{"compound": "HfO2:Sc (Pca2₁, 6.25% cation-site substitution, 1.56% of O sites vacant for charge balance)", "system": "film orientation (111), biaxial strain +2%, one Hf30Sc2O63 SQS, switching path: uniform, polar ↔ spacer layer swap", "method": "r²SCAN+rVV10", "remark": "not checked against measurements; another path to the same state is lower", "switching barrier [meV per formula unit]": 75.3}
{"compound": "polar orthorhombic (Pca21) HfO2 with Sn on 6.25% of the cation sites", "system": "(001) film at 0% biaxial strain, one quasi-random Hf30Sn2O64 cell, uniform polarization reversal with oxygen crossing the cation planes, through Pbcm", "method": "r²SCAN", "remark": "not checked against measurements", "switching barrier [meV per formula unit]": 182.9, "energy of the reversed state relative to the start, with the dopants left in place [meV per formula unit]": 0.2, "spontaneous polarization (half the charge switched along c) [μC/cm²]": 71.3}
{"compound": "wz-GaN:Mg,Ge with 16.7% Mg and 16.7% Ge as percentages of all cation sites", "system": "zero stress, single Ga32Mg8Ge8N48 SQS, lowest-energy unconstrained switching path found, 48 f.u. reversed", "method": "LDA", "remark": "not checked against measurements", "switching barrier [meV per formula unit]": 104.8}
{"compound": "HfO2:Ba (Pca2₁, 6.25% cation-site substitution, 3.12% of O sites vacant for charge balance)", "system": "(111) film biaxially strained by 0%, one Hf30Ba2O62 SQS, P reversal in 32 f.u., lowest path found, path unconstrained", "method": "r²SCAN+rVV10", "remark": "not checked against measurements", "switching barrier [meV per formula unit]": 25.0}
{"compound": "wurtzite AlN with Mg on 6.25% of the cation sites and compensating vacancies on 2.08% of the N sites", "system": "stress-free, one quasi-random Al45Mg3N47 cell, uniform polarization reversal through the layered hexagonal structure", "method": "LDA", "remark": "not checked against measurements", "switching barrier [meV per formula unit]": 141.0, "energy of the reversed state relative to the start, with the dopants left in place [meV per formula unit]": 2.6}
{"compound": "ZrO2:La (Pca2₁, 6.25% cation-site substitution, 1.56% of O sites vacant for charge balance)", "system": "(001) film biaxially strained by +2%, one Zr30La2O63 SQS, P reversal in 32 f.u., lowest path found, path unconstrained", "method": "HSE06 on r²SCAN+rVV10 geometries", "remark": "not checked against measurements", "switching barrier [meV per formula unit]": 27.0}
{"compound": "cation-codoped polar orthorhombic Hf0.5Zr0.5O2 containing Sr (6.25% of cation sites) and W (6.25% of cation sites)", "system": "zero stress, single Hf14Zr14Sr2W2O64 SQS, lowest-energy unconstrained switching path found, 32 f.u. reversed", "method": "r²SCAN+rVV10", "remark": "not checked against measurements", "switching barrier [meV per formula unit]": 13.0}
{"compound": "polar orthorhombic (Pca21) HfO2 with Ca on 6.25% of the cation sites and compensating vacancies on 3.12% of the O sites", "system": "(111) film at -2% biaxial strain, one quasi-random Hf30Ca2O62 cell, uniform polarization reversal with the polar and spacer layers swapping roles", "method": "HSE06 on r²SCAN+rVV10 geometries", "remark": "not checked against measurements", "switching barrier [meV per formula unit]": 62.2}
{"compound": "ZrO2:(Sc,Cl) in the polar Pca2₁ phase, 3.12% cation-site Sc and 1.56% anion-site Cl", "system": "zero stress, single Zr31ScO63Cl SQS, lowest-energy unconstrained switching path found, 32 f.u. reversed", "method": "r²SCAN+rVV10", "remark": "not checked against measurements; the saddle is unconfirmed", "switching barrier [meV per formula unit]": 42.5}
{"compound": "noncentrosymmetric orthorhombic Pca2₁ polymorph of ZrO2", "system": "(011) film, -1% biaxial strain, lowest-barrier unconstrained switching path found, 32 f.u.", "method": "LDA", "remark": "not checked against measurements", "switching barrier [meV per formula unit]": 32.6}
{"compound": "wurtzite ZnO doped with 25% Cd on the cation sites", "system": "(0001) film biaxially strained by -2%, one Zn36Cd12O48 SQS, P reversal in 48 f.u., lowest path found, path unconstrained", "method": "LDA", "remark": "not checked against measurements", "switching barrier [meV per formula unit]": 69.5}
{"compound": "Hf0.75Zr0.25O2:Ca (Pca2₁, 3.12% cation-site substitution, 1.56% of O sites vacant for charge balance)", "system": "zero stress, single Hf23Zr8CaO63 SQS, lowest-energy unconstrained switching path found, 32 f.u. reversed", "method": "r²SCAN", "remark": "not checked against measurements", "switching barrier [meV per formula unit]": 52.1}
{"compound": "wurtzite BeO doped with 50% Zn on the cation sites", "system": "zero stress, single Be24Zn24O48 SQS, lowest-energy unconstrained switching path found, 48 f.u. reversed", "method": "r²SCAN+rVV10", "remark": "not checked against measurements", "switching barrier [meV per formula unit]": 56.5}
{"compound": "cation-codoped polar orthorhombic Hf0.5Zr0.5O2 containing Ba (6.25% of cation sites) and Nb (12.5% of cation sites)", "system": "zero stress, single Hf13Zr13Nb4Ba2O64 SQS, lowest-energy unconstrained switching path found, 32 f.u. reversed", "method": "PBEsol", "remark": "not checked against measurements; the saddle is unconfirmed", "switching barrier [meV per formula unit]": 10.9}
{"compound": "wurtzite ZnO with Cd on 8.33% of the cation sites", "system": "(0001) film at -3% biaxial strain, one quasi-random Zn44Cd4O48 cell, uniform polarization reversal through the layered hexagonal structure", "method": "HSE06 on r²SCAN+rVV10 geometries", "remark": "not checked against measurements", "switching barrier [meV per formula unit]": 380.9}
{"compound": "wz-GaN:Li,Hf with 12.5% Li and 25% Hf as percentages of all cation sites", "system": "zero stress, single Ga30Hf12Li6N48 SQS, lowest-energy unconstrained switching path found, 48 f.u. reversed", "method": "LDA", "remark": "not checked against measurements", "switching barrier [meV per formula unit]": 67.3}
{"compound": "cation-codoped polar orthorhombic Hf0.5Zr0.5O2 containing Zn (6.25% of cation sites) and W (6.25% of cation sites)", "system": "cell relaxed to zero stress, single Hf14Zr14Zn2W2O64 SQS, all units switched together via the tetragonal structure", "method": "PBEsol", "remark": "not checked against measurements", "switching barrier [meV per formula unit]": 45.0, "energy of the reversed state relative to the start, with the dopants left in place [meV per formula unit]": -3.7, "spontaneous polarization (half the charge switched along c) [μC/cm²]": 52.9}
{"compound": "Hf0.5Zr0.5O2:Ga (Pca2₁, 12.5% cation-site substitution, 3.12% of O sites vacant for charge balance)", "system": "+2% biaxially strained (111) film, disorder represented by a single Hf14Zr14Ga4O62 SQS, concerted polarization flip via Pbcm as the oxygens pass between cations from one side of their plane to the other", "method": "HSE06 on r²SCAN+rVV10 geometries", "remark": "not checked against measurements; the polar phase is strongly distorted; includes an atom's hop to another site", "switching barrier [meV per formula unit]": 161.8}
{"compound": "wurtzite AlN doped with 33.3% Y on the cation sites", "system": "(0001)-oriented film at +1% epitaxial strain, biaxial, one Al32Y16N48 special quasirandom structure, uniform switching through the hexagonal layered (h-BN-type) phase", "method": "r²SCAN", "remark": "not checked against measurements", "switching barrier [meV per formula unit]": 284.7, "energy of the reversed state relative to the start, with the dopants left in place [meV per formula unit]": 0.9}
{"compound": "cation-codoped polar orthorhombic ZrO2 containing Y (3.12% of cation sites) and V (3.12% of cation sites)", "system": "zero stress, single Zr30YVO64 SQS, lowest-energy unconstrained switching path found, 32 f.u. reversed", "method": "LDA", "remark": "not checked against measurements", "switching barrier [meV per formula unit]": 15.3}
{"compound": "polar orthorhombic HfO2 (space group 29) with a cation-site Ti fraction of 12.5%", "system": "biaxially strained (-2%) (001) film, single Hf28Ti4O64 SQS, coherent polarization reversal through the tetragonal structure", "method": "LDA", "remark": "not checked against measurements; the tetragonal structure is distorted", "switching barrier [meV per formula unit]": 98.3, "energy of the reversed state relative to the start, with the dopants left in place [meV per formula unit]": 1.8, "spontaneous polarization (half the charge switched along c) [μC/cm²]": 65.1}
{"compound": "polar orthorhombic (Pca21) ZrO2 with Sn on 6.25% of the cation sites", "system": "(001) film at +2% biaxial strain, one quasi-random Zr30Sn2O64 cell, uniform polarization reversal through the tetragonal structure", "method": "HSE06 on r²SCAN+rVV10 geometries", "remark": "not checked against measurements; the band's highest image may be no saddle; the tetragonal structure is no minimum here, so the path may pass by others", "switching barrier [meV per formula unit]": 38.4}
{"compound": "cation-codoped polar orthorhombic HfO2 containing Al (6.25% of cation sites) and Nb (6.25% of cation sites)", "system": "(001) film biaxially strained by -2%, one Hf28Al2Nb2O64 SQS, P reversal in 32 f.u., lowest path found, path unconstrained", "method": "r²SCAN+rVV10", "remark": "not checked against measurements; the path passes a structure below both polar states", "switching barrier [meV per formula unit]": 31.0}
{"compound": "wz-GaN:Mg,Si with 8.33% Mg and 8.33% Si as percentages of all cation sites", "system": "(0001)-oriented film at -2% epitaxial strain, biaxial, one Ga40Mg4Si4N48 special quasirandom structure, uniform switching through the hexagonal layered (h-BN-type) phase", "method": "r²SCAN+rVV10", "remark": "not checked against measurements", "switching barrier [meV per formula unit]": 652.7, "energy of the reversed state relative to the start, with the dopants left in place [meV per formula unit]": 2.2, "spontaneous polarization (half the charge switched along c) [μC/cm²]": 143.4}